| Crystal | Space group | System | Theory | Remark | Result |
|---|---|---|---|---|---|
| SeTeZn2 | #25 | neutral Te_Zn defect (next to 4 Te), vs. pure elements, 24 atoms/cell | PBEsol | - | formation energy E_f 2.8 eV |
| wurtzite-stannite copper zinc silicon sulfide | - | Sn_Cu defect, site fraction 1/8 | BEEF-vdW | doubtful: it includes the strain energy of another functional's geometry | ΔE_sub 2.4 eV |
| arsenopyrite-type RhP2 | P21/c | (100) surface, 10.6 Å film | HISS | doubtful: it includes the strain energy of another functional's geometry | γ_surf 1.4 J/m^2 |
| Co7Nb2 | #12 | - | PBEsol | - | magnetization M 0.6 μB per atom |
| Au4Ba3Cd2Mg2 | #44 | - | LDA | doubtful: it includes the strain energy of another functional's geometry | formation energy -0.5 eV/atom |
| Pd4Te | #114 | - | HISS | - | theoretical energy gap 0.0 eV |
| Cu5U | #216 | neutral v_U defect, 24-atom supercell | PBEsol | doubtful: the cells may be in different spin or electronic states, so their differences needn't come from the stated change | M_tot per cell 5.11 Bohr magnetons |
| NaBiF6 | R-3 | - | HSE06 | - | theoretical energy of the lowest unoccupied state relative to the highest occupied state 5.370 eV |
| Ti3Se | I-4 | - | HSE06 | doubtful: it includes the strain energy of another functional's geometry | formation energy -0.7 eV/atom |
| AgPt4 | #87 | (101) facet, t_film = 9.9 Å | vdW-DF3-opt2 | - | density of states N(E) averaged over approximately E_F ± 0.2 eV 1.478 states/eV per atom |
| NaO2Pr | #141 | - | HSE06 | - | theoretical energy gap 1.9 eV |
| Cu3La2Si | #194 | neutral v_Cu defect, 36-atom supercell | r2SCAN | - | density of states N(E) averaged over approximately E_F ± 0.4 eV 0.418 states/eV per atom |